At the r²SCAN+rVV10 level, sodium ozonide (NaO3) (Pmmn) shows a ρ of 2.26 g/cm3, an energy relative to competing phases of 58 meV/atom and a cohesive energy per atom of 3.05 eV/atom.
According to DFT-PBE, AgPdF6 (P-1) has a ρ of 4.66 g/cm3, an energy relative to competing phases of -58 meV/atom and a cohesive energy per atom of 2.88 eV/atom.
According to r²SCAN+rVV10, Cs2PdGeCl6 (Fm-3m) has a ρ of 4.13 g/cm3, an energy relative to competing phases of 76 meV/atom and a cohesive energy per atom of 3.30 eV/atom.
At the r²SCAN+rVV10 level, Cu2BI5 (C2) shows a ρ of 5.32 g/cm3, an energy relative to competing phases of 68 meV/atom and a cohesive energy per atom of 2.82 eV/atom.
According to DFT-r2SCAN, YMnFeO4 (C2/m) has a ρ of 4.97 g/cm3, an energy relative to competing phases of 28 meV/atom and a cohesive energy per atom of 5.89 eV/atom.
At the r²SCAN+rVV10 level, Ca2Bi (P-62m) shows a ρ of 4.92 g/cm3, a cohesive energy per atom of 3.17 eV/atom and a D(EF) of 0.389 per eV per atom.
According to DFT-r2SCAN, Ba3LaBi3 (R3c) has a ρ of 6.79 g/cm3, an energy relative to competing phases of -30 meV/atom and a cohesive energy per atom of 3.66 eV/atom.
According to optB86b-vdW, alpha-palladium dichloride has a ρ of 4.31 g/cm3 and an energy relative to competing phases of 38 meV/atom. Experiment gives it a density of 4 g/cm³ (orthorhombic, 291 K).